1. tetragonal Al3Ti (211) (I4/mmm), outer planes as cut: Al/Al/Al/Ti at depths of 0.0/0.4/0.8/1.3 Å, axes: 3.8 × 3.8 × 8.6 Å: rev-vdW-DF2 (remark: not checked against measurements) WF 4.38 eV
2. cubic Cu (Fm-3m), (111) cleavage through a layer of interstitial O, 4.52 O per nm² or 1 per 4 primitive cells of the plane, neutral cell, cut between atomic planes 2.06 Å apart, with O on the relaxed surface after cleaving: r²SCAN WF (of the face with O) 5.72 eV
3. tetragonal VAl3 (211) (I4/mmm), outer planes as cut: Al/Al/Al/V at depths of 0.0/0.4/0.8/1.2 Å, axes: 3.8 × 3.8 × 8.3 Å: r2SCAN+rVV10//rev-vdW-DF2 (remark: not checked against measurements) WF 4.29 eV
4. Ta(110) with Sb in a quarter of its top layer: RPBE (remark: the added element's arrangement is assumed) WF 4.02 eV
5. Pb (Fm-3m), (223) surface, unreconstructed, vicinal to (111): RPBE on rescaled PBEsol geometries (remark: not checked against measurements) WF 3.60 eV [measured: Pb (Fm-3m): work function 4 eV (value at 0 K)]
6. Mo(110) with a top layer of composition Mo0.75Pt0.25: r2SCAN+rVV10 (remark: the added element's arrangement is assumed) WF 4.71 eV
7. orthorhombic ZrSi2 (110) (Cmcm), outer planes as cut: Zr/Si/Si/Si at depths of 0.0/0.5/1.2/1.6 Å, axes: 3.7 × 14.8 × 3.7 Å: RPBE//rev-vdW-DF2 (remark: not checked against measurements) WF 3.06 eV [measured: ZrSi2 (Cmcm): work function 3.9 eV (approximate mid-value of reported values)]
8. Ru(0001) with a top layer of composition Ru0.75Sb0.25: RPBE (remark: the added element's arrangement is assumed) WF 4.33 eV